GaAlS3 (C2/m) by PET-OMAD-S (machine-learned potential) → VRH shear modulus G 41.75 GPa, Young's modulus (Voigt–Reuss–Hill average) 106.0 GPa, Poisson's ratio (Voigt–Reuss–Hill average) 0.270, longitudinal acoustic velocity (polycrystalline average) 6.208 km s⁻¹, transverse sound velocity vt of the polycrystalline aggregate 3.486 km s⁻¹, elastic-constant Debye temperature TD 435.5 K